Within r2SCAN, Nb2Ru5GaSi2 (space group P4/mbm) is found to have a Nb 4d partial density of states at the Fermi level per eV per Nb atom of 0.62, a Ru 4d partial density of states at the Fermi level per eV per Ru atom of 0.27, a Ga 4s partial density of states at the Fermi level per eV per Ga atom of 0.007, a Ga 4p partial density of states at the Fermi level per eV per Ga atom of 0.036 and a Si 3p partial density of states at the Fermi level per eV per Si atom of 0.053.
Within r2SCAN, YbPdGe (space group Imm2) is found to have an Yb 5d partial density of states at the Fermi level per eV per Yb atom of 0.38, an Yb 4f partial density of states at the Fermi level per eV per Yb atom of 2.38, a Pd 4d partial density of states at the Fermi level per eV per Pd atom of 0.25, a Ge 4s partial density of states at the Fermi level per eV per Ge atom of 0.030 and a Ge 4p partial density of states at the Fermi level per eV per Ge atom of 0.55.
Within r2SCAN, orthorhombic B5Ir11Zn6 (space group Pmm2) is found to have an Ir 5d partial density of states at the Fermi level per eV per Ir atom of 0.35, a Zn 3d partial density of states at the Fermi level per eV per Zn atom of 0.013 and a B 2p partial density of states at the Fermi level per eV per B atom of 0.11.
Rh2Au3Zn4 (space group P-3m1) was studied in r2SCAN, where its Rh 4d partial density of states at the Fermi level per eV per Rh atom equals 0.39, its Au 5d partial density of states at the Fermi level per eV per Au atom equals 0.053 and its Zn 3d partial density of states at the Fermi level per eV per Zn atom equals 0.008.
Within r2SCAN, monoclinic Co7V3 (space group C2/m) is found to have a V 3d partial density of states at the Fermi level per eV per V atom of 0.52 and a Co 3d partial density of states at the Fermi level per eV per Co atom of 0.69.
Within r2SCAN, rhombohedral InSe8V4 (space group R-3m) is found to have an In 5s partial density of states at the Fermi level per eV per In atom of 0.11, an In 5p partial density of states at the Fermi level per eV per In atom of 0.035, a V 3d partial density of states at the Fermi level per eV per V atom of 0.78 and a Se 4p partial density of states at the Fermi level per eV per Se atom of 0.23.
Within r2SCAN, Zr4IrSi (space group P4/mcc) is found to have a Zr 4d partial density of states at the Fermi level per eV per Zr atom of 1.24, an Ir 5d partial density of states at the Fermi level per eV per Ir atom of 0.43 and a Si 3p partial density of states at the Fermi level per eV per Si atom of 0.21.
La3Au2Zn3 (space group Cmcm) was studied in r2SCAN, where its La 5d partial density of states at the Fermi level per eV per La atom equals 1.22, its La 4f partial density of states at the Fermi level per eV per La atom equals 0.15, its Au 5d partial density of states at the Fermi level per eV per Au atom equals 0.068 and its Zn 3d partial density of states at the Fermi level per eV per Zn atom equals 0.009.
Within r2SCAN, YRu2RhB (space group P4/mmm) is found to have an Y 4d partial density of states at the Fermi level per eV per Y atom of 0.31, a Ru 4d partial density of states at the Fermi level per eV per Ru atom of 0.76, a Rh 4d partial density of states at the Fermi level per eV per Rh atom of 0.40 and a B 2p partial density of states at the Fermi level per eV per B atom of 0.19.
LaY2ScAs4 (space group P2/m) was studied in r²SCAN+rVV10, where its La 5d partial density of states at the Fermi level per eV per La atom equals 0.085, its La 4f partial density of states at the Fermi level per eV per La atom equals 0.025, its Y 4d partial density of states at the Fermi level per eV per Y atom equals 0.076, its Sc 3d partial density of states at the Fermi level per eV per Sc atom equals 0.082, its As 4s partial density of states at the Fermi level per eV per As atom equals 0.00 and its As 4p partial density of states at the Fermi level per eV per As atom equals 0.074.
Mn2PdCuSb2 (space group R3m) was studied in r2SCAN, where its Mn 3d partial density of states at the Fermi level per eV per Mn atom equals 0.094, its Pd 4d partial density of states at the Fermi level per eV per Pd atom equals 0.097, its Cu 3d partial density of states at the Fermi level per eV per Cu atom equals 0.042, its Sb 5s partial density of states at the Fermi level per eV per Sb atom equals 0.018 and its Sb 5p partial density of states at the Fermi level per eV per Sb atom equals 0.30.
Cu2Ag5 (space group I4/mmm) was studied in r2SCAN, where its Cu 3d partial density of states at the Fermi level per eV per Cu atom equals 0.085 and its Ag 4d partial density of states at the Fermi level per eV per Ag atom equals 0.040.